Computed values

Within r2SCAN, the Nb-Ni-Pt compound NbNi2Pt2 (C2/c) is found to have a mean imaginary part of the interband dielectric function from 800 to 2500 nm of 53.
the Zr-Cr-Al compound ZrCr2Al5 (I4/mmm) was studied in r2SCAN, where its net magnetization equals 0.00 μB per atom.
Within r2SCAN, NaAg2PS4 (I-42m) is found to have a first-neighbor distance r(P–S) of 2.06 Å, a first-neighbor distance r(Ag–S) of 2.54 Å and a first-neighbor distance r(Na–S) of 2.87 Å.
Cs2NaPCl6 (Fm-3m) was studied in r2SCAN+rVV10, where its Cs 5p orbital occupancy per atom equals 6.0, its occupied Cs 5p band centre relative to the VBM equals -6.81 eV, its P 3p orbital occupancy per atom equals 2.3, its Cl 3p orbital occupancy per atom equals 5.5 and its occupied Cl 3p band centre relative to the VBM equals -2.25 eV.
Within r2SCAN+rVV10, KIn(C2O4)2·4H2O (I4_1/a) is found to have a first-neighbor distance r(H–O) of 0.97 Å, a first-neighbor distance r(C–O) of 1.24 Å, a first-neighbor distance r(In–O) of 2.22 Å and a first-neighbor distance r(K–O) of 2.72 Å.
the Pd-Cu-Ag compound Pd6CuAg2 (Fmmm) was studied in r2SCAN, where its bare plasma frequency ωpl equals 5.71 eV, its RMS Fermi velocity equals 5.25 ×10⁵ m/s, its resistivity–mean free path product (ρλ) equals 9.37 ×10⁻¹⁶ Ω m², its smallest intraband plasma frequency equals 5.21 eV, its Drude plasma energy (maximum over directions) equals 6.04 eV and its ρλ product along the best axis equals 8.24 ×10⁻¹⁶ Ω m².
Within r2SCAN, Co3Al (Pm-3m) is found to have a C_abs/V of a small sphere in water (400–700 nm) of 19 μm²/μm³ and a C_abs/V of a small sphere in water (700–1350 nm) of 4.1 μm²/μm³.
the Cu-Al compound Cu3Al (Pmmn) was studied in r2SCAN, where its reflectance at 450 nm equals 37 %, its reflectance at 550 nm equals 69 %, its reflectance at 633 nm equals 85 % and its reflectance at 650 nm equals 86 %.
Within r2SCAN, terbium ruthenium germanide (TbRuGe) (Pnma) is found to have a second-order elastic constant C44 of 58.8 GPa, a second-order elastic constant C55 of 44.8 GPa and a second-order elastic constant C66 of 69.0 GPa.
Within r2SCAN+rVV10, Cu2NiTe3 (P21/m) is found to have a resistivity × MFP, worst axis of 38.9 ×10⁻¹⁶ Ω m².
Within r2SCAN, AgAu4Zn8 (Pmm2) is found to have a 4d-projected local density of states at the Fermi level per eV per silver atom of 0.030, a 5d-projected local density of states at the Fermi level per eV per gold atom of 0.063 and a 3d-projected local density of states at the Fermi level per eV per zinc atom of 0.005.
Within r2SCAN, the Mn-Rh-Au compound MnRhAu2 (I-4m2) is found to have a net magnetization of 0.00 μB per atom.